{"formula": "AlN", "sg": "F-43m", "case": "+3.38% shear strain between [110] and [001]", "xc": "DFT-r2SCAN", "calculated E_gap [eV]": 3.77, "lab value": "unstrained AlN (zincblende, F-43m): band gap = 5.4 eV (0 K)"}
{"formula": "NaCuSe", "sg": "P63/mmc", "xc": "r2SCAN+D3(BJ)", "calculated E_gap [eV]": 0.41}
{"formula": "trigonal CsKNaSb", "sg": "P-3m1, #164", "xc": "DFT-HSE06", "calculated E_gap [eV]": 0.96}
{"formula": "Ca5VO6", "sg": "C2/m", "case": "+2% uniaxial strain along [010]", "xc": "MVS", "remark": "not the ground state", "calculated E_gap [eV]": 1.45}